First-principles data

Within DFT-LDA, Ta5Pt2 (I4/mmm, No. 139) (remark: doubtful: it includes the strain energy of another functional's geometry) is found to have a formation energy per atom of -0.34 eV atom⁻¹.
Within DFT-LDA, ScLu2AlO6 (C2/m, No. 12) is found to have a calculated direct gap Eg,dir of 3.743 eV.